We ran r²SCAN on the (103) surface of Nb₁₄HfO₃₃ (P-4m2, no. 115) and found that its surface energy γ is 0.97 J m⁻².
When Bi₂CaO₆ (P-31m, no. 162) is calculated with r²SCAN, the lattice contribution to the thermal conductivity at 300 K, maximized over direction (Boltzmann equation, r2SCAN functional) is 8.25 W m⁻¹ K⁻¹.
We ran r2SCAN+rVV10 on Sb₃AsO₆ (P2₁, no. 4) and found that its ΔHf is -1.40 eV/atom.
We ran r²SCAN on the (100) surface of Ti₃Bi₆O₁₄Te (Pnc2, no. 30) and found that its surface energy γ is 0.42 J m⁻².
We ran r²SCAN on TiLi₂O₂ (P6₃/mmc, no. 194) and found that its K0 is 138 GPa.
We ran r²SCAN on TiMgScB₆ (P6/mmm, no. 191) and found that its K0 is 195 GPa.
When Mg2SeS (Pna21) is calculated with r²SCAN, the density ρ is 2.71 g/cm3, the energy above the lowest-energy combination of other phases is 14 meV atom⁻¹ and the crystal binding energy relative to isolated atoms is 3.79 eV/atom.
When ZrSn2O6 (Cmmm) (temperature: 300) is calculated with r²SCAN, the c-axis phonon thermal conductivity κph at T = 300 K (Boltzmann transport equation, r²SCAN meta-GGA) is 37.56 W m⁻¹ K⁻¹.